DFT results

| Crystal | Space group | Method | Lowest photon energy with direct absorption coefficient α_dir ≥ 1 μm⁻¹ [eV] | Calculated blueshift of the absorption onset from the bandgap [eV] | Lowest photon energy with direct absorption coefficient α_dir ≥ 10 μm⁻¹ [eV] | Optical absorption coefficient for vertical transitions at a wavelength of 589 nm [per μm] | Theoretical maximum power conversion efficiency of a 0.5 μm thick solar cell from direct absorption [%] |
|---|---|---|---|---|---|---|---|
| PaCaLiS4 | Imma | r2SCAN+rVV10 shifted to the HSE06 gap | 3.07 | 0.26 | 3.37 | 0.00 | 4.0 |
| V2CdBaO7 | Pnma | r2SCAN shifted to the HSE06 gap | 4.74 | 0.02 | 5.05 | 0.00 | 0.0 |
| C8H4N2S2 | P21/c | r2SCAN+rVV10 shifted to the HSE06 gap | 3.74 | 0.01 | 3.79 | 0.00 | 0.4 |
| C6H13Cl2NO5 | P21 | r2SCAN+rVV10 shifted to the HSE06 gap | 6.24 | 0.04 | 6.57 | 0.00 | 0.0 |